Calculated properties

At the CCSD(T)//ωB97X-D3(BJ) level, the gas-phase dissociative ionization e⁻ + SiEtCl3 → SiCl3⁺ + C2H5 + 2 e⁻ (remark: not checked against measurements) shows a thermodynamic threshold (T = 0 K) of 11.73 eV.
According to PBE0-D3(BJ)//ωB97X-D3(BJ), the gas-phase dissociative ionization e⁻ + CF3CF=CHF → CF3CFCH⁺ (rearranged) + F + 2 e⁻ (parent molecule: (Z)-1,2,3,3,3-pentafluoropropene) has a thermodynamic threshold (T = 0 K) of 12.85 eV.
According to r2SCAN-D4//ωB97X-D3(BJ), the gas-phase DI channel e⁻ + TiCl(NH2)2 → 2e⁻ + Ti(NH2)2⁺ + Cl (remark: not checked against measurements) has a thermodynamic threshold (T = 0 K) of 11.48 eV.
According to B2GP-PLYP-D3(BJ)//ωB97X-D3(BJ), the gas-phase dissociative electron attachment e⁻ + SiF2(OtBu) → SiF2⁻ + OtBu (remark: not checked against measurements) has a thermodynamic threshold (T = 0 K) of 2.77 eV.
At the r2SCAN-D4//ωB97X-D3(BJ) level, the AsCl⁻ + Cl dissociation channel of electron attachment to an isolated AsCl2 molecule (remark: not checked against measurements) shows a thermodynamic threshold (T = 0 K) of 2.00 eV.
According to CCSD(T)//ωB97X-D3(BJ), the gas-phase dissociative electron attachment e⁻ + Se(OH)(OMe) → Se(OMe)⁻ + OH (remark: not checked against measurements) has a thermodynamic threshold (T = 0 K) of 1.05 eV.
At the B2GP-PLYP-D3(BJ)//ωB97X-D3(BJ) level, the gas-phase ion-pair formation e⁻ + HNsBu2 → CH3CH2CH(CH3)NH⁺ (rearranged) + CH3CHCH2CH3⁻ + e⁻ (parent molecule: di-sec-butylamine) (remark: not checked against measurements) shows a thermodynamic threshold (T = 0 K) of 8.29 eV.
At the PBE0-D3(BJ)//ωB97X-D3(BJ) level, the Ir(OH)⁻ + OH channel of dissociative attachment to Ir(OH)2 in the gas phase (remark: not checked against measurements; a ground state's spin is unsure) shows a thermodynamic threshold (T = 0 K) of 2.70 eV.
According to ωB97M-V//ωB97X-D3(BJ), the gas-phase dissociative ionization e⁻ + IrCl(CO)2 → IrCl(CO) + CO⁺ + 2 e⁻ (remark: not checked against measurements; includes a large, rough spin-orbit shift) has a thermodynamic threshold (T = 0 K) of 16.46 eV.
At the B2GP-PLYP-D3(BJ)//ωB97X-D3(BJ) level, the gas-phase dissociative electron attachment e⁻ + ZnH(SMe) → Zn(SMe)⁻ + H (remark: not checked against measurements) shows a thermodynamic threshold (T = 0 K) of 1.58 eV.
At the ωB97M-V//ωB97X-D3(BJ) level, the gas-phase dissociative ionization e⁻ + Si(iBu)F2 → Si(iBu)F + F⁺ + 2 e⁻ (remark: not checked against measurements) shows a thermodynamic threshold (T = 0 K) of 22.45 eV.
According to PBE0-D3(BJ)//ωB97X-D3(BJ), the gas-phase dissociative electron attachment e⁻ + ZnH(tBu) → Zn(tBu)⁻ + H (remark: not checked against measurements) has a thermodynamic threshold (T = 0 K) of 2.21 eV.
According to PBE0-D3(BJ)//ωB97X-D3(BJ), the gas-phase dissociative ionization e⁻ + AlMe3(SMe2) → AlMe2(SMe2) + CH3⁺ + 2 e⁻ (remark: not checked against measurements) has a thermodynamic threshold (T = 0 K) of 13.42 eV.
According to B2GP-PLYP-D3(BJ)//ωB97X-D3(BJ), the H⁺ + Al + 2e⁻ channel in the electron ionization of gas-phase AlH (remark: not checked against measurements) has a thermodynamic threshold (T = 0 K) of 16.54 eV.
At the r2SCAN-D4//ωB97X-D3(BJ) level, the gas-phase dissociative electron attachment e⁻ + SeH(vinyl) → Se(vinyl)⁻ + H (remark: not checked against measurements) shows a thermodynamic threshold (T = 0 K) of 1.00 eV.
At the B2GP-PLYP-D3(BJ)//ωB97X-D3(BJ) level, the gas-phase dissociative electron attachment e⁻ + Rh(hfac)(C2H4)2 → Rh(C2H4)2⁻ + hfac (hfac: hexafluoroacetylacetonato) (remark: not checked against measurements) shows a thermodynamic threshold (T = 0 K) of 3.08 eV.
At the r2SCAN-D4//ωB97X-D3(BJ) level, the gas-phase dissociative ionization e⁻ + Nb(vinyl)Cl4 → Nb(vinyl)Cl3⁺ (rearranged) + Cl + 2 e⁻ (remark: not checked against measurements) shows a thermodynamic threshold (T = 0 K) of 10.46 eV.
According to r2SCAN-D4//ωB97X-D3(BJ), the RuHF2⁻ + H dissociation channel of electron attachment to an isolated RuH2F2 molecule (remark: not checked against measurements) has a thermodynamic threshold (T = 0 K) of 0.69 eV.
According to PBE0-D3(BJ)//ωB97X-D3(BJ), the gas-phase ion-pair formation e⁻ + c-C5HF7 → C5HF6⁺ (SMILES F[C]1C(F)=CC(F)(F)C1(F)F) + F⁻ + e⁻ (parent molecule: 1,3,3,4,4,5,5-heptafluorocyclopentene) (remark: not checked against measurements) has a thermodynamic threshold (T = 0 K) of 9.96 eV.
At the PBE0-D3(BJ)//ωB97X-D3(BJ) level, the gas-phase dissociative ionization e⁻ + Ti(CH2SiMe3)Cl3 → Ti(CH2SiMe3)Cl2⁺ (rearranged) + Cl + 2 e⁻ (remark: not checked against measurements) shows a thermodynamic threshold (T = 0 K) of 10.86 eV.
According to B2GP-PLYP-D3(BJ)//ωB97X-D3(BJ), the gas-phase dissociative electron attachment e⁻ + Ga(dmae) → Ga⁻ + dmae (dmae: 2-dimethylaminoethoxo) (remark: not checked against measurements; an atom's spin-orbit lowering may be too small) has a thermodynamic threshold (T = 0 K) of 4.45 eV.
According to CCSD(T)//ωB97X-D3(BJ), the gas-phase dissociative ionization e⁻ + InH2(OEt) → InH(OEt) + H⁺ + 2 e⁻ (remark: not checked against measurements) has a thermodynamic threshold (T = 0 K) of 16.56 eV.
According to PBE0-D3(BJ)//ωB97X-D3(BJ), the gas-phase dissociative electron attachment e⁻ + ZnCl2(NMe3) → ZnCl(NMe3) + Cl⁻ (remark: not checked against measurements) has a thermodynamic threshold (T = 0 K) of 1.09 eV.
At the ωB97M-V//ωB97X-D3(BJ) level, the gas-phase dissociative electron attachment e⁻ + AlMeBr → AlBr⁻ + CH3 (remark: not checked against measurements) shows a thermodynamic threshold (T = 0 K) of 1.21 eV.
At the B2GP-PLYP-D3(BJ)//ωB97X-D3(BJ) level, the gas-phase dissociative ionization e⁻ + Rh(hfac)(C2H4) → Rh(hfac) + C2H4⁺ + 2 e⁻ (hfac: hexafluoroacetylacetonato) (remark: not checked against measurements; a ground state's spin is unsure) shows a thermodynamic threshold (T = 0 K) of 12.19 eV.
According to B2GP-PLYP-D3(BJ)//ωB97X-D3(BJ), the gas-phase dissociative ionization e⁻ + Ti(OEt) → Ti⁺ + OEt + 2 e⁻ (remark: not checked against measurements; a ground state's spin is unsure; a structure keeps a stray imaginary mode) has a thermodynamic threshold (T = 0 K) of 10.65 eV.
According to PBE0-D3(BJ)//ωB97X-D3(BJ), the gas-phase dissociative electron attachment e⁻ + CH2=CMeCOOMe → CH3OC(O)CCH2⁻ + CH3 (parent molecule: methyl methacrylate) (remark: not checked against measurements) has a thermodynamic threshold (T = 0 K) of 2.63 eV.
At the r2SCAN-D4//ωB97X-D3(BJ) level, the Ni(CO)3⁻ + PF3 channel of dissociative attachment to Ni(CO)3(PF3) in the gas phase (remark: not checked against measurements) shows a thermodynamic threshold (T = 0 K) of -0.14 eV.
At the PBE0-D3(BJ)//ωB97X-D3(BJ) level, the Ir(OH)2⁻ + O dissociation channel of electron attachment to an isolated IrO(OH)2 molecule (remark: not checked against measurements) shows a thermodynamic threshold (T = 0 K) of 2.97 eV.
At the PBE0-D3(BJ)//ωB97X-D3(BJ) level, the gas-phase ion-pair formation e⁻ + YHEt2 → YHEt⁺ (rearranged) + C2H5⁻ + e⁻ (remark: not checked against measurements) shows a thermodynamic threshold (T = 0 K) of 8.64 eV.
According to ωB97M-V//ωB97X-D3(BJ), the gas-phase ion-pair formation e⁻ + TaCl4(OtBu) → TaCl3(OtBu)⁺ + Cl⁻ + e⁻ (remark: not checked against measurements) has a thermodynamic threshold (T = 0 K) of 6.54 eV.
According to B2GP-PLYP-D3(BJ)//ωB97X-D3(BJ), the gas-phase dissociative ionization e⁻ + Ru(allyl)(CO)3 → Ru(CO)3 + allyl⁺ + 2 e⁻ (remark: not checked against measurements) has a thermodynamic threshold (T = 0 K) of 10.64 eV.